Calculated properties

GeO₈Zr₃ [I4̄2m], Nb substituting for Zr (Nb_Zr), under growth conditions most conducive to the defect, on the 2a site at (0, 0, 0) | r²SCAN with HSE06 band edges | energy of formation for net charge +1 with the electron chemical potential at the VBM: -2.65 eV | energy of formation for net charge 0 with the electron chemical potential at the VBM: 0.82 eV | energy of formation for net charge -1 with the electron chemical potential at the VBM: 5.74 eV